## IrGaO4 (I41md), O_i^×, 24-atom cell, from the pure elements
HSE results
remark: doubtful: it includes the strain energy of another functional's geometry
formation energy: 3.63 eV

## In8P5As2Sb (Amm2), Sb_In^× (site 2 of 4), 32-atom cell, from the pure elements
r²SCAN results
remark: doubtful
formation energy: 1.98 eV

## SrLa3Rh8 (R3m), V_Rh^× (site 1 of 4), 36-atom cell, from the pure elements
BEEF-vdW results
remark: doubtful: it includes the strain energy of another functional's geometry
formation energy: 1.70 eV

## Zr2TiNb3N6 (P3m1), V_N^× (site 1 of 6), 48-atom cell, from the pure elements
GGA-PBEsol results
formation energy: 3.22 eV